Simulation summary

With HSE06+D3(BJ)//r2SCAN+rVV10, we obtain for a 2-atom Fe cluster on monolayer WSe2 (unreacted with the surface) (remark: the same calculation in r2SCAN+rVV10 missed its lab check; rests on an intact structure that is metastable against reacting with the surface; the flat form isn't level) an energy of the heaped or upright form less the flat-lying form of -0.11 eV. With rev-vdW-DF2, we obtain for Ta_6 cluster on monolayer WS$_2$ (no reaction with the surface) (remark: the same calculation in r2SCAN+rVV10 missed its lab check; rests on an intact structure that is metastable against reacting with the surface; the flat form isn't level) an energy of the heaped or upright form less the flat-lying form of -3.98 eV.